Simulation summary

[r²SCAN+rVV10] monoclinic C13H13N3O2 (P21): 11 component of the elastic stiffness tensor in Voigt notation = 14.1 GPa, 12 component of the elastic stiffness tensor in Voigt notation = 10.4 GPa, 13 component of the elastic stiffness tensor in Voigt notation = 9.9 GPa, 22 component of the elastic stiffness tensor in Voigt notation = 18.5 GPa, 23 component of the elastic stiffness tensor in Voigt notation = 11.1 GPa, 33 component of the elastic stiffness tensor in Voigt notation = 21.5 GPa
[r2SCAN] Nb6InSn (Pm-3): ⟨q_Bader⟩(Nb) = 0.29 e, ⟨q_Bader⟩(In) = -0.79 e, ⟨q_Bader⟩(Sn) = -0.98 e
[r2SCAN] Nb2PtN (Cmcm): imaginary dielectric function ε_2 (interband only) at 0.5 eV = 52, imaginary dielectric function ε_2 (interband only) at 0.75 eV = 36, imaginary dielectric function ε_2 (interband only) at 1 eV = 41, imaginary dielectric function ε_2 (interband only) at 1.25 eV = 35, imaginary dielectric function ε_2 (interband only) at 1.5 eV = 36, imaginary dielectric function ε_2 (interband only) at 2 eV = 30
[r²SCAN+U] monoclinic Mn3O16P4Sb (Cm): shortest P–O distance = 1.49 angstrom, shortest Mn–O distance = 1.87 angstrom, shortest Sb–O distance = 1.95 angstrom